Simulation summary

NbPd<sub>9</sub>Ag<sub>2</sub> in P4/mmm, No. 123, Li incorporated on the Ag sublattice, 1 in 4 | r2SCAN | DOS near E<sub>F</sub> (about ±0.4 eV) 0.755 states/eV per atom
PtAg3 in Pm-3m, Au substituting for Ag, 1 in 24 | r2SCAN+SOC | DOS near E<sub>F</sub> (about ±0.4 eV) 0.339 states/eV per atom